{"formula": "amorphous Al2O3/bixbyite In2O3(001) interface with one nearby In atom replaced by W", "case": "site in bixbyite In2O3, depth 0.9 Å, origin at interface 1", "xc": "TASK", "remark": "one site in one model; the same calculation in HSE06 missed its lab check", "ε(+3/+2) above EV of bixbyite In2O3 [eV]": 2.04}